Q: What does DFT (r2SCAN) give for Pd4 Se2 Te3 (space group C2/m, no. 12)?
A: The width of hyperbolic range is 0.00 eV and the mean interband ε2 from 800 to 2500 nm is 62.

Task: estimate the DFT (r2SCAN) result for Ir4 Mg1 Zn8 (space group I4/mmm, no. 139).
Answer: width of hyperbolic range 0.00 eV and mean interband ε2 from 800 to 2500 nm 10

Q: What does DFT (r2SCAN) give for Pd4Cu3Sb2 (space group C2/m)?
A: The width of hyperbolic range is 0.00 eV and the mean interband ε2 from 800 to 2500 nm is 37.

Q: What does r2SCAN+rVV10 give for As3 Te1 Y4 (space group P6₃/mmc, no. 194)?
A: The width of hyperbolic range is 0.25 eV and the mean interband ε2 from 800 to 2500 nm is 12.

Q: What does DFT (r2SCAN) give for Ag1 Au2 Sn2 (space group Immm, no. 71)?
A: The width of hyperbolic range is 0.00 eV and the mean interband ε2 from 800 to 2500 nm is 47.

Task: estimate the DFT (r2SCAN) result for Rh1 Sc4 Zn3 (space group P4/mmm, no. 123).
Answer: width of hyperbolic range 0.00 eV and mean interband ε2 from 800 to 2500 nm 14

Q: What does DFT (r2SCAN) give for Cu4 Y3 Zn2 (space group Amm2, no. 38)?
A: The width of hyperbolic range is 0.00 eV and the mean interband ε2 from 800 to 2500 nm is 40.

Task: estimate the DFT (r2SCAN) result for Mg5ZrAu6 (space group Immm).
Answer: width of hyperbolic range 0.00 eV and mean interband ε2 from 800 to 2500 nm 58